First-principles data

| Crystal | Symmetry | Case | Theory | Result |
|---|---|---|---|---|
| Mg6SSe5 | C2/m, no. 12 | - | PBEsol | density 4.013 g/cm³; mean distance to the nearest neighbour 2.667 Å; lattice constant a 6.622 Å; lattice constant b 11.47 Å; lattice constant c 6.620 Å; β of the conventional cell 109.5 ° |
| AgNb5 | Cmmm, no. 65 | - | r2SCAN | density of states within about 0.2 eV of the Fermi level 0.931 states/eV per atom |
| ZnBeSe2 | Pmc21, no. 26 | - | HSE06 | formation energy -0.9 eV per atom |
| VLi3Se2Te2 | Cmm2, no. 35 | in the Li3NbSe2Te2 lattice | HSE06 | lowest optical phonon at the zone centre (negative if imaginary) 38.84 cm⁻¹ |